First-principles data

A sheet of Re2SSe2Te in P-1 (1 layer) was studied in LAK, where its E_vac − E_VBM equals 5.22 eV.
The (110) surface of HgPb2Br4 in C2/m (4.2 Å film) was studied in DFT (PBEsol), where its E_vac − E_VBM equals 6.25 eV.
The (11-20) surface of MgHg2Zn2Te5 in R3m (6.7 Å film) was studied in r2SCAN meta-GGA, where its E_vac − E_VBM equals 5.40 eV.
the Cd3Hg2SeTe4 (11-20) surface in R3m (film 6.8 angstroms in thickness) was studied in PBEsol+D3(BJ), where its E_vac − E_VBM equals 5.23 eV.
The (11-20) surface of InAl3PAs3 in R3m (10.1 Å film) was studied in DFT-LDA, where its E_vac − E_VBM equals 5.51 eV.
Within r2SCAN meta-GGA, the InB4Sb5 (100) surface in Imm2 (film 3.7 angstroms in thickness) is found to have an E_vac − E_VBM of 5.11 eV.
A nanosheet of BiSF in Pnma (1L) was studied in vdW-DF2, where its E_vac − E_VBM equals 6.30 eV.
the CdZn4Se3Te2 (010) surface in Imm2 (film 6.3 angstroms in thickness) was studied in HSE06 hybrid DFT, where its E_vac − E_VBM equals 5.54 eV.
Within LAK, a nanosheet of RhPoBr is found to have an E_vac − E_VBM of 5.32 eV.
The (11-20) surface of RbK3Na2As2 in P3m1 (10.6 Å film) was studied in DFT-LDA, where its E_vac − E_VBM equals 2.94 eV.
Within DFT (PBEsol), the (110) surface of GaAlSb2 in I-42d (13.0 Å film) is found to have an E_vac − E_VBM of 4.67 eV.
The (100) surface of AgZn2BO4 in I-42m (11.8 Å film) was studied in DFT-LDA, where its E_vac − E_VBM equals 6.74 eV.